Simulation summary

Task: estimate the r²SCAN result for TiNb3CN3 (P4/mmm) (+2% biaxial strain in the (001) plane, other dimensions held).
Answer: mean in-plane stress σ∥ (positive = tensile) 13.13 GPa

Task: estimate the PET-OMat-S+D3(BJ) (machine-learned potential) result for ordered WS0.5Se1.5 (P3m1) (-1.5% uniaxial strain along [1-100]).
Answer: atomic volume 19.2 A^3/atom

Task: estimate the PBE result for isoferroplatinum (Pt3Fe) (remark: not the ground state).
Answer: density of states N(E) averaged over approximately EF ± 0.2 eV 1.038 states/eV per atom, spin polarization ratio near the Fermi energy -33.38 % and largest local magnetic moment (spin contribution) 3.328 μ_B
In experiments on it, the ordered moment is 3.3 μB (for Fe).

Q: What does PBEsol+SOC give for half-Heusler MgCuBi?
A: The density of states N(E) averaged over approximately EF ± 0.2 eV is 0.180 states/eV per atom, the mean Fermi velocity ⟨vF⟩ is 7.186 10⁵ m/s, the arithmetic mean of the Voigt and Reuss shear moduli is 29.48 GPa, the VRH-averaged elastic modulus E is 76.28 GPa, the elastic constant C11 is 95.26 GPa and the elastic constant C12 is 44.81 GPa.

Q: What does PBE give for PtNiSi2 (Pmn21) (-3% biaxial strain in the (001) plane)?
A: The longest center-to-vertex distance in the Pt coordination polyhedron is 2.870 Å and the lattice strain perpendicular to the (001) planes is 3.191 %.

Q: What does HSE06 give for MgSc2C2 (P-6m2) (-1% biaxial strain in the (0001) plane)?
A: The theoretical band-gap energy is 0.61 eV.

Q: What does HSE06 give for an ultrathin sheet of ordered Ge0.5Sn0.5Se2?
A: The IP is 6.24 eV.

Q: What does vdW-DF-cx give for TiCrN2 (P3m1) (-0.75% uniaxial strain along [0001])?
A: The net magnetization is 0.55 μB per atom.

Q: What does SevenNet-0 (machine-learned potential) give for Mg3Cd4HgSe8 (Pm) (-2% biaxial strain in the (010) plane)?
A: The atomic volume is 28.4 A^3/atom.

Task: estimate the PET-OMat-S (machine-learned potential) result for ordered Si0.25Ge0.75 (P-6m2).
Answer: E_f 0.02 eV atom⁻¹

Q: What does HSE06@PBE give for a sheet of SnPbSSe (-1.5% biaxial strain in its plane) (remark: doubtful)?
A: The electron affinity is 3.11 eV.

Q: What does rev-vdW-DF2 give for MnTiO2Br2 (Pmm2) (+2% biaxial strain in the (001) plane)?
A: The net magnetization is 0.83 μB per atom.

Q: What does LDA give for RuNiAl2 (P4/mmm) (+3.6% uniaxial strain along [001], other dimensions held)?
A: The mean nearest-neighbor separation is 2.541 Å, the minimum first-shell distance around Ni is 2.538 Å and the longest center-to-vertex distance in the Ni coordination polyhedron is 2.948 Å.

Q: What does LDA give for Sn2NF4Cl (Pmmm) (remark: doubtful)?
A: The lowest optical phonon frequency at Γ (imaginary shown as negative) is -238.7 1/cm.

Q: What does WC give for In2O3 (R-3)?
A: The theoretical band-gap energy is 0.98 eV.
Experimentally, In2O3 (bixbyite, Ia-3) has a band gap of 2.7 eV (indirect, from optical absorption, approximate).

Q: What does r²SCAN give for calcite-type GaBO3 (R-3c) (+3% biaxial strain in the (10-10) plane, other dimensions held)?
A: The theoretical band-gap energy is 4.23 eV.

Q: What does MACE-MPA-0 (machine-learned potential) give for KLiNb2S6 (R32)?
A: The atomic volume is 21.6 A^3/atom.

Task: estimate the GLLB-SC result for ordered Ge0.25Si0.75O2 (P3) (at 1.5 GPa).
Answer: theoretical band-gap energy 8.44 eV

Q: What does PBE give for HfZrTi2O8 (C222)?
A: The a-axis lattice constant is 5.537 Å, the length of lattice vector b is 10.20 Å, the unit-cell edge length c is 5.537 Å, the D_calc is 5.238 g/cc and the mean nearest-neighbor separation is 1.998 Å.

Task: estimate the r²SCAN result for Mn4AlSiO8 (P-1).
Answer: net magnetization 0.07 μB per atom

Task: estimate the PET-OMat-S+D3(BJ) (machine-learned potential) result for ordered AlP0.5As0.5 (R3m) (-2.4% biaxial strain in the (0001) plane).
Answer: atomic volume 20.7 A^3/atom

Q: What does SevenNet-0 (machine-learned potential) give for WMoCuAl5 (P4/mmm)?
A: The elastic constant C11 is 152.9 GPa, the elastic constant C12 is 156.3 GPa, the elastic constant C13 is 133.7 GPa, the elastic constant C33 is 238.2 GPa and the elastic constant C44 is 36.10 GPa.

Q: What does r²SCAN give for AlB2As3 (P3m1) (remark: doubtful: it includes the strain energy of another functional's geometry)?
A: The E_f is 0.22 eV atom⁻¹.

Q: What does PBEsol give for MgZn2O3 (P3m1)?
A: The me* is 0.21 mₑ.